Computed values

Formula & System & Theory & Remark & Result \\
\hline
tetragonal (P42/nmc) HfO2 with Y on 12.5% of the cation sites and compensating vacancies on 3.12% of the O sites, with the dopants clustered on neighbouring sites & stress-free, Hf28Y4O62 cell & r2SCAN & the same calculation in r2SCAN+rVV10 missed its lab check; the tetragonal cell is distorted, and is tetragonal only on average; the cell is held, and may deform if free; linear only in small fields; functionals disagree widely & mean static dielectric constant at fixed strain 32.2; lowest eigenvalue of the clamped static dielectric tensor 20.0; intermediate principal component of the static permittivity tensor (clamped) 33.5; largest principal static relative permittivity ε^S 43.2 \\
tetragonal (P42/nmc) Hf$_{0.5}$Zr$_{0.5}$O$_2$:Sr with Sr at a cation-site fraction of 3.12% and compensating V_O at an O-site fraction of 1.56% & ε$_{xx}$ = ε$_{yy}$ = -2% referred to the polar phase's (111) plane, this phase's own lowest-energy orientation, one SQS realization, Zr$_{16}$Hf$_{15}$SrO$_{63}$ & PBEsol & the same calculation in r2SCAN+rVV10 missed its lab check; the tetragonal cell is distorted, and is tetragonal only on average & mean static dielectric constant at fixed strain 29.9; static ε^S$_{33}$ in the film frame, fourfold axis at ~55° to the film normal 31.1; lowest eigenvalue of the clamped static dielectric tensor 25.1; intermediate principal component of the static permittivity tensor (clamped) 31.4; largest principal static relative permittivity ε^S 33.3 \\
monoclinic (P21/c) HfO2 with Mo on 6.25% of the cation sites and compensating vacancies on 3.12% of the cation sites & stress-free, one quasi-random Hf29Mo2O64 cell & r2SCAN & - & mean static dielectric constant at fixed strain 18.8; lowest eigenvalue of the clamped static dielectric tensor 16.3; intermediate principal component of the static permittivity tensor (clamped) 19.7; largest principal static relative permittivity ε^S 20.4 \\
vacancy-compensated Sr-doped Pca2₁ ZrO$_2$, Sr on 3.12% of cation sites and vacancies on 1.56% of O sites & (001) film, +3% biaxial strain, one Zr$_{31}$SrO$_{63}$ SQS & PBEsol & not checked against measurements & mean static dielectric constant at fixed strain 31.5; κ along the surface normal of the film (static, fixed strain) 33.3; average high-frequency dielectric constant ε$_∞$ 5.42; ε$_{11}$^S (static, a = long axis) 24.3; b-axis static k value at fixed strain 37.0; clamped static relative permittivity along the polar axis c 33.3 \\